amorphous In-Ga-Zn oxide (In:Ga:Zn = 2:1:2), H atom (neighbours Ga at 1.59 Å (which has 3 O), Zn at 1.76 Å (3 O); nearest O at 2.61 and 2.67 Å) at an O vacancy with one H 3.3 Å away (charge 0; as H on metal; the missing O was bonded to 1 In, 1 Ga and 1 Zn; the metals nearest to the vacant site are In at 1.7 Å, Zn at 2.1 Å, In at 2.2 Å, Ga at 3.4 Å and In at 3.5 Å) by r2SCAN (remark: a learned potential made the glass; this form is never the stable one in HSE06) → net s spin on the atom (in its PAW sphere) 0.001 electrons
silicon, substitutional S impurity, charge +1, spin 1/2, about Td symmetry, nucleus: Si with 4 Si at 2.36 to 2.37 Å, 5.87 Å from the atom with the most spin, mean of 12 alike by DD-PBE0 on HSE06 geometries (remark: the isotropic part lacks core polarization) → isotropic ²⁹Si hyperfine coupling a -12.5 MHz, axial ²⁹Si hyperfine coupling b (A∥ = a + 2b) -0.40 MHz
excess hydrogen atom in a-Ru80P20, in one cell, at the highest saddle of the easiest endless path, with nearby atoms Ru 1.74, Ru 1.76, Ru 1.83, Ru 2.10, Ru 2.21 Å away, without zero-point energy by PBEsol on rescaled r2SCAN geometries (remark: the same calculation in r2SCAN missed its lab check on diffusion barriers; for H in metallic glasses such barriers are mostly above the measured ones; a learned potential made the glass) → activation energy of permeation (per atom, from H2 gas) 0.49 eV, activation energy of diffusion 0.66 eV
decomposition of adsorbed Rh(CH2CHCH2)(CO)2 to adsorbed Rh(CO)2 and adsorbed CH2CHCH2 on Rh(211) with 7.5 preadsorbed O atoms per nm², lateral cell area: 1.07 nm² by harmonic transition-state theory on RPBE//rev-vdW-DF2 (remark: the layer rearranges into a higher form than its reference, and a lower one may exist; may be too fast, as any rise to the separated fragments isn't counted) → log10 of the forward rate constant in s⁻¹ (200 °C) 13.0, log10 of the forward rate constant in s⁻¹ (300 °C) 13.1, log10 of the forward rate constant in s⁻¹ (400 °C) 13.1, log10 of the reaction probability per collision from the gas (300 °C, if the layer doesn't block it) -5.3
H-covered (110) surface of diamond, neutral S atom on C's site, lateral cell area of 1.07 nm² by r2SCAN+rVV10 (remark: a carrier lies partly on the slab's underside; includes a rearrangement of the surface; the reference's carrier lies at the surface, so it depends on that one's depth) → mean length of the S atom's bonds to the host (in the top atomic layer, without that site's H) 1.79 Å
zircon (ZrSiO4), substitutional Cd impurity at the Si site by DD-RSH-CAM (remark: this charge state isn't settled) → distance from the Cd atom to its nearest neighbour, O (charge +3) 2.01 Å, displacement of the Cd atom from the lattice site (charge +3) 1.79 Å, distance from the Cd atom to its nearest neighbour, O (charge +1) 1.97 Å, displacement of the Cd atom from the lattice site (charge +1) 1.40 Å, distance from the Cd atom to its nearest neighbour, O (charge -2) 2.01 Å, displacement of the Cd atom from the lattice site (charge -2) 0.02 Å
reaction AlH2(Cp)* → AlH(Cp)* + H* on Al-terminated Ni2Al3(10-11) by r2SCAN+rVV10//rev-vdW-DF2 (remark: this method puts whole depositions too far uphill; an adsorbate's ring lies on the surface, and has nearly left its metal) → reaction energy (each species adsorbed separately) 0.08 eV
Si3N4/GaN stack with interfaces on the polar GaN faces, N atom (bonded to 3 Si at 1.72 to 1.73 Å; 2.8 Å from the defect's centre; 3.5 Å into the amorphous Si3N4 from the interface at the Ga face (0001) of GaN) at an N vacancy (charge +3; 5.1 Å into the amorphous Si3N4 from the interface at the Ga face (0001) of GaN) in a stack by r2SCAN ΔSCF on HSE06 geometries (remark: atoms' shifts narrowly missed their lab check; one small model of the interface; includes a wider rearrangement of the stack; a lower structure may be missing; includes this model's interface dipole) → core-level N 1s binding-energy shift (relative to the mean line inside the GaN without the defect) 1.32 eV